Simulation summary

tetragonal tantalum molybdenum carbide (Ta4MoC4) in I4/m, #87 by r²SCAN+DMFT at 600 K with a fixed double counting → magnetic-ion contribution to the states at the poorer edge of the DMFT gap (0 if there is no gap or a wide band sets it) 0.00 %